Calculated properties

| Crystal | Space group | Case | Method | Remark | Result |
|---|---|---|---|---|---|
| W₅Si₃ | No. 140 | structure type W₅Si₃, shear plane (010), shear direction [001], other σij = 0 | r²SCAN | - | true stress in shear at 21% strain 18.2 GPa; true stress in shear at 22.6% strain 18.2 GPa; true stress in shear at 24.5% strain 18.1 GPa; true stress in shear at 28% strain 17.8 GPa |
| BeTe | F-43m | in shear on (111) along [1-10], other stresses relaxed | RPBE | - | true stress in shear at 38.5% strain 7.25 GPa; true stress in shear at 40.2% strain 6.99 GPa |
| LiF | No. 225 | shear plane (001), shear direction [110], remaining stresses zero | GGA-PBEsol | - | true stress in shear at 1.4% strain 0.87 GPa; true stress in shear at 3.5% strain 2.15 GPa; true stress in shear at 7% strain 4.20 GPa; true stress in shear at 10.5% strain 6.06 GPa; true stress in shear at 14% strain 7.62 GPa; true stress in shear at 17.5% strain 8.77 GPa |
| NaCl | Fm-3m | in shear on (111) along [11-2], other stresses relaxed | RPBE | - | true stress in shear at 21% strain 2.37 GPa; true stress in shear at 24.5% strain 2.60 GPa; true stress in shear at 25.4% strain 2.65 GPa |
| GaSb | No. 216 | sheared along [112̄] on the (111) plane with hydrostatic pressure held at 4 GPa, remaining stresses relaxed, stress and strain referenced to the hydrostatically compressed crystal | RPBE | - | true stress in shear at 21% strain 3.03 GPa; true stress in shear at 24.5% strain 3.01 GPa; true stress in shear at 28% strain 2.92 GPa |
| BaTiO₃ | No. 99 | tetragonal perovskite structure, shear on the (011) plane in the [100] direction, all other stress components relaxed | RPBE | in r2SCAN the structure is unstable, or nearly so, even before it's strained | true stress in shear at 1.4% strain 0.24 GPa |
| BAs | No. 216 | shear plane (110), shear direction [11̄0], remaining stresses zero | RPBE | - | true stress in shear at 42% strain 22.0 GPa; true stress in shear at 45.5% strain 21.7 GPa; true stress in shear at 49% strain 20.8 GPa |
| NbN | Fm-3m | under a constant hydrostatic pressure of 8 GPa, in shear on (110) along [1-10], other stresses relaxed, stress and strain counted from the hydrostatic state | r²SCAN | in r2SCAN the structure is unstable, or nearly so, even before it's strained | true stress in shear at 1.4% strain 4.32 GPa; true stress in shear at 3.5% strain 10.2 GPa; true stress in shear at 7% strain 18.9 GPa; true stress in shear at 10.5% strain 25.6 GPa; true stress in shear at 14% strain 29.2 GPa; true stress in shear at 17.5% strain 30.1 GPa |
| InP | No. 216 | ordered alloy with Cd on 1 of 8 In sites, neutral In₇CdP₈ supercell, space group F4̄3m, (111)[112̄] shear, all other stress components relaxed | RPBE | - | true stress in shear at 21% strain 3.03 GPa; true stress in shear at 24.5% strain 3.34 GPa; true stress in shear at 28% strain 3.59 GPa; true stress in shear at 31.5% strain 3.78 GPa; true stress in shear at 35% strain 3.94 GPa; true stress in shear at 38.5% strain 4.06 GPa |